Simulation summary

| compound | space group | method | result |
|---|---|---|---|
| elpasolite K2NaFeF6 | - | DFT-r2SCAN | absolute ratio of negative- to positive-Grüneisen mode contributions to thermal expansion at 300 K, calculated with r²SCAN 0.00 % |
| O27 Pt8 Y8 | C2 | DFT-r2SCAN | ε∞ (r2SCAN) 7.11 |
| Cu2MgO3 | Pmmn | r²SCAN+U | ρ_calc 5.57 g cm⁻³; energy relative to the most stable decomposition products 19 meV/atom |
| Nb2 Ni1 | P4_2/mnm | DFT-r2SCAN | absolute ratio of negative- to positive-Grüneisen mode contributions to thermal expansion at 300 K, calculated with r²SCAN 0.00 %; fully quasi-harmonic mean linear thermal expansivity at T = 300 K computed with r2SCAN 7.6 ×10⁻⁶ K⁻¹; CTE-mismatch stress per kelvin on a Si substrate (r2SCAN CTE) 1.56 MPa/K |